Simulation summary

1. Sr2Sb2O5 in Pnma: r2SCAN meta-GGA volume 18.3 Å³ per atom
2. Li4CrSbO6 in #5: r2SCAN+U slope of E_g versus pressure 31.3 meV/GPa, calculated bandgap volume deformation potential α_V -3.38 eV, calculated volume deformation potential of the minimum direct band gap -3.40 eV, slope of ln(magnetic moment) vs. ln(volume) 0.08, bulk modulus of elasticity 108 GPa